According to hybrid DFT (HSE06), the (010) surface of ZrPd2Si2 (Cmc21) (16.8 Å film) has an E_vac − EF of 4.3 eV.
According to BEEF-vdW, Sr8TeSe3H8 (C2/m) has an average electron effective mass of 0.45 m0.
According to DFT-PBEsol, Au substituting for Cu (next to 8 Cu and 4 Rh) in Rh2Cu5 (P-1) (1 in 20) has a density of states within about 0.4 eV of the Fermi energy of 0.987 states/eV per atom.
According to r²SCAN+rVV10, SrRu2GeAs (I4mm) has a formation enthalpy of -0.7 eV/atom.
At the DFT-PBEsol level, InAl2B2As5 (Cm) shows a mean atomic volume of 20 Å³/atom.
At the DFT (LDA) level, the (010) surface of CsVSSe2 (P-1) (6.6 Å film) (remark: doubtful: it includes the strain energy of another functional's geometry) shows a surface energy γ of 0.3 J/m2.
At the rVV10 level, MnV2S6 (C2/m) shows a computed VBM–CBM gap of 0.0 eV.
At the DFT (r2SCAN) level, the (100) Pt2ZnGa2 surface (P4/mbm) (3.5 Å thick film) shows an avg. NN distance rNN of 2.440 angstrom, a film thickness measured between the outermost atomic centers of 2.321 angstrom and a shortest interatomic distance d_min of 2.375 angstrom.
At the hybrid DFT (HSE06) level, a (100) film of Pt2Al (about 11 Å thick) shows a computed VBM–CBM gap of 0.0 eV.
At the hybrid DFT (HSE06) level, the (11-20) Ti2GaN surface (R3m) (7.4 Å thick film) shows an E_vac − EF of 3.2 eV.
At the r²SCAN+rVV10 level, the P_N defect (next to 3 Mo and 3 W) in WMo2CrN4 (P-6m2) (substituted fraction x = 1/16) shows a density of states within about 0.4 eV of the Fermi energy of 0.542 states/eV per atom.
At the PBEsol+DMFT level, Co2AgAl (P-6m2) shows a maximum PM-phase persistent d-shell moment of 0.491 μ_B and an instantaneous d-shell moment (maximum over sites) of 1.494 μ_B.
According to DFT (r2SCAN), the neutral V_Sn defect (site 2 of 4) in In3Sn5 (Pmmm) (32-atom supercell, In-rich conditions) has a formation enthalpy of 0.2 eV.
At the hybrid DFT (HSE06) level, the (10-10) Ca2HfIr3 surface (P6_3/mmc) (9.8 Å thick film) shows a computed VBM–CBM gap of 0.0 eV.
At the hybrid DFT (HSE06) level, the (100) TiCu2 surface (Cmcm) (3.9 Å thick film) shows a density of states within about 0.4 eV of the Fermi energy of 0.760 states/eV per atom.
According to PBEsol+SOC, V substituting for Ca in Ca2SnO4 (Pbam) (1 in 8) has a total spin magnetic moment of the cell of 2.937 μ_B, a maximum spin magnetic moment on a single atom of 2.478 μ_B and a largest orbital moment magnitude on any atom of 0.049 μ_B.